First-principles data

* amorphous indium gallium zinc oxide with an atomic ratio of In:Ga:Zn = 2:1:1, In atom (with a share of the trapped electrons; neighbours O at 2.12, 2.16, 2.29 and 2.34 Å; nearest metal In at 3.02 Å; 2.07 Å from the defect) at an O vacancy holding one H (charge -1; as H on metal; the missing O was bonded to 2 In and 1 Ga; nearest metals In at 2.0 Å, In at 2.1 Å, Ga at 2.1 Å, Zn at 2.7 Å and Zn at 3.2 Å): HSE06 ΔSCF on r²SCAN geometries (remark: not checked against measurements; a learned potential made the glass; it may ionize in a larger cell; metals trap two of the electrons, and in HSE06 such forms are almost never as stable as charge +1; without the cell's charged background, about 0.2 eV higher per unit of positive charge) In 3d core-level binding energy shift relative to the In average in the defect-free film -0.93 eV
* amorphous indium gallium zinc oxide with an atomic ratio of In:Ga:Zn = 3:1:1, In atom (with a share of the trapped electrons; neighbours O at 2.18, 2.19, 2.29 and 2.58 Å; nearest metal Zn at 2.72 Å; 2.22 Å from the defect) at an O vacancy holding one H (charge -1; as H on metal; the missing O was bonded to 2 In and 2 Zn; nearest metals Zn at 1.9 Å, In at 2.2 Å, In at 2.3 Å, Zn at 2.3 Å and Zn at 3.0 Å): HSE06 ΔSCF on r²SCAN geometries (remark: not checked against measurements; a learned potential made the glass; it may ionize in a larger cell; metals trap two of the electrons, and in HSE06 such forms are almost never as stable as charge +1; without the cell's charged background, about 0.2 eV higher per unit of positive charge) In 3d core-level binding energy shift relative to the In average in the defect-free film -0.76 eV
* amorphous In-Ga-Zn oxide (In:Ga:Zn = 3:2:1), In atom (with a share of the trapped electrons; neighbours O at 2.15, 2.21, 2.28 and 2.58 Å; nearest metal In at 2.79 Å; 4.69 Å from the defect) at interstitial H (charge -1; as a hydroxyl; nearest metals Ga at 2.4 Å, In at 2.8 Å, In at 3.0 Å, In at 3.2 Å and Ga at 3.2 Å): LAK ΔSCF on r²SCAN geometries (remark: not checked against measurements; a learned potential made the glass; it may ionize in a larger cell; metals trap two of the electrons, and in HSE06 such forms are almost never as stable as charge +1; includes a lasting rearrangement of the glass; without the cell's charged background, about 0.2 eV higher per unit of positive charge) In 3d core-level binding energy shift relative to the In average in the defect-free film -0.07 eV